Computed values

1. Si(110), with one H on each top Si atom versus amorphous HfO2 with 6.7 OH per nm², initial uptake of MoO2Cl2 with no inhibitor, precursor at 10 Pa: transition-state theory on rev-vdW-DF2//r²SCAN+rVV10 (no better than guessing on published processes) (remark: this method missed its lab check on sticking probabilities; first steps on ideal surfaces, not a film's selectivity; one patch of a glass that a learned potential made; the limits are for a further step that takes 1 s or no time; this approach missed its lab check on selectivity; uptake on H-terminated Si(110) is rough) lower limit of log10 of the uptake rate on H-terminated Si(110) over that on HfO2 (250 °C) -11.4, lower limit of log10 of the uptake rate on H-terminated Si(110) over that on HfO2 (400 °C) -9.8, upper limit of log10 of the uptake rate on H-terminated Si(110) over that on HfO2 (250 °C) -10.0, upper limit of log10 of the uptake rate on H-terminated Si(110) over that on HfO2 (400 °C) -8.7